Q: What does r2SCAN on HSE06 geometries give for Be on Si's site next to P on Si's site in 4H-SiC (P63mc) (4H polytype, charge 0, spin 1/2, on the hexagonal site of Si and the quasi-cubic site of Si, about C1 symmetry, nucleus: P with 4 C at 1.78 to 1.84 Å, part of the defect, 4.51 Å from the atom with the most spin)?
A: The Voronoi spin population of the atom is 0.003 electrons.

Q: What does PBEsol on HSE06 geometries give for substitutional N on the O site neighboring substitutional N on the O site (N_O–N_O) in ferroelectric orthorhombic hafnium dioxide (charge -1, spin 1/2, on the O site with 3 Hf at a mean 2.10 Å and the O site with 4 Hf at a mean 2.18 Å, about C1 symmetry, nucleus: Hf with 6 O at 2.02 to 2.24 Å and 1 N at 2.17 Å, 2.17 Å from the atom with the most spin) (remark: this charge is never the stable one; the electron may be partly the host's own)?
A: The Voronoi spin population of the atom is 0.000 electrons.

Q: What does hybrid DFT (HSE06) give for substitutional Zn neighboring substitutional Pt (Zn_Si–Pt_Si) in diamond cubic elemental silicon (charge -1, spin 1/2, about Cs symmetry, nucleus: Si with 3 Si at 2.33 to 2.35 Å and 1 Zn at 2.35 Å, 3.9 Å from the atom with the most spin) (remark: sensitive to the k-mesh)?
A: The Voronoi spin population of the atom is 0.058 electrons, the Ns↑ − Ns↓ in the atom's PAW sphere is 0.006 electrons and the net p-electron spin within the atom's projector augmented-wave sphere is 0.024 electrons.

Task: estimate the PBEsol on HSE06 geometries result for substitutional C on the O site neighboring substitutional C on the O site (C_O–C_O) in hafnium zirconate (Pc) (polar orthorhombic phase, Hf and Zr in alternate (001) planes, charge -1, spin 1/2, on the O site with 2 Hf and 2 Zr at a mean 2.19 Å and the O site with 2 Hf and 2 Zr at a mean 2.19 Å, about C1 symmetry, nucleus: Hf with 6 O at 2.04 to 2.28 Å and 1 C at 2.48 Å, 3.55 Å from the atom with the most spin, mean of 2 alike) (remark: this charge is never the stable one).
Answer: Voronoi spin population of the atom 0.066 electrons